Computed values

We ran HSE06 on r2SCAN geometries on an O atom (bonded to 3 In and 1 Ga; 3.01 Å from the defect) at an O vacancy (charge +2; the missing O was bonded to 4 In; nearest metals In at 2.2 Å, In at 2.4 Å, In at 2.6 Å, In at 2.7 Å and In at 3.5 Å) in amorphous In-Ga oxide (In:Ga = 2:1) (remark: such values missed their lab check; a learned potential made the glass) and found that its ¹⁷O quadrupolar coupling constant C_Q is 2.67 MHz.